| Crystal | Method | Pt-C distance in the transition state (breaking bond) [Å] | Magnitude of the transition state's imaginary frequency (rigid slab) [cm-1] | Net Bader charge on the adsorbate in the transition state [e] | Zero-point correction to the forward barrier [eV] |
|---|---|---|---|---|---|
| transfer of the cyclic C(CH₂)CHCHCHCH ligand from adsorbed Pt(cyclo[C(CH₂)CHCHCHCH])(CH₃)₃ to the Pt(111) surface, giving Pt(CH₃)₃* and cyclo[C(CH₂)CHCHCHCH]* | rev-vdW-DF2 | 2.39 | 49 | 0.30 | -0.02 |